## polar orthorhombic (Pca21) HfO2 with Cr on 12.5% of the cation sites and compensating vacancies on 3.12% of the O sites, stress-free, one quasi-random Hf28Cr4O62 cell, single domain, axis 1 the long one and 3 along the polarization as counted from fluorite
r2SCAN meta-GGA results
remark: not checked against measurements
stiffness tensor element c11: 353 GPa
stiffness tensor element c22: 383 GPa
stiffness tensor element c33: 392 GPa
stiffness tensor element c23: 134 GPa
stiffness tensor element c13: 109 GPa
stiffness tensor element c12: 141 GPa

## CH₂N(ads) → CH₂(ads) + N(ads) on the Cu(111) surface
harmonic transition-state theory on RPBE//rev-vdW-DF2 results
log10 of the rate constant of the forward reaction in s⁻¹ at 200 °C: -12.8
log10 of the rate constant of the forward reaction in s⁻¹ at 300 °C: -8.4
log10 of the rate constant of the forward reaction in s⁻¹ at 400 °C: -5.4
log10 of the reverse reaction rate per site in s⁻¹ at unit coverages and 300 °C: 8.9

## thiophene adsorbed on Mo(110), with half a layer of O in threefold hollows (2×1), non-dissociative adsorption, θ = 0.89 nm⁻²
r2SCAN+rVV10 results
surface preparation energy (distortion to the adsorption geometry): 0.13 eV
adsorbate contribution to the deformation energy: 0.02 eV
interaction energy of the strained adsorbate and surface in the distortion/interaction analysis: -1.01 eV
nonlocal correlation contribution to the adsorption energy (dispersion): -0.45 eV

## gaseous RhOCl, name: chlorooxorhodium
B2GP-PLYP-D3(BJ)//ωB97X-D3(BJ) results
E_elec(S = 2) − E_elec(S = 1): 0.72 eV

## isolated system of one neutral helium atom and one neutral tellurium atom, most stable electronic state found, E = 0 for the dissociated atoms
scalar-relativistic CCSD(T) results
remark: not checked against measurements
energy relative to the separated atoms at R = 0.35 Å: 624.5 eV
energy relative to the separated atoms at R = 0.4 Å: 444.9 eV
energy relative to the separated atoms at R = 0.45 Å: 327.2 eV
energy relative to the separated atoms at R = 0.5 Å: 247.5 eV
energy relative to the separated atoms at R = 0.6 Å: 149.7 eV
energy relative to the separated atoms at R = 0.7 Å: 93.01 eV

## isolated system of one neutral helium atom and one neutral silicon atom, lowest electronic state found, head-on collision, vs. center-of-mass energy
scalar-relativistic CCSD(T) results
remark: not checked against measurements
r_min at 1000 eV: 0.1648 Å
r_min at 3000 eV: 0.0822 Å

## InGaZnO₄ quenched into the amorphous state at 3 K ps⁻¹, O atom (bonded to 2 Ga and 1 Zn; 2.70 Å from the defect) at interstitial H (charge -1; as a hydroxyl; nearest metals Ga at 2.4 Å, In at 2.6 Å, Ga at 2.7 Å, Ga at 2.9 Å and Zn at 3.1 Å)
HSE06 on r2SCAN geometries results
remark: such values missed their lab check; a learned potential made the glass; metals trap two of the electrons, and in HSE06 such forms are almost never as stable as charge +1
oxygen-17 quadrupolar coupling C_Q: -5.60 MHz

## the reaction Hacac* → acac* + H* on Si-terminated MnP-type RhSi(011) (axes b < a < c), Hacac: acetylacetone (enol), acac: acetylacetonate
rev-vdW-DF2 results
remark: not checked against measurements
ΔEr (each adsorbed species calculated separately): -0.51 eV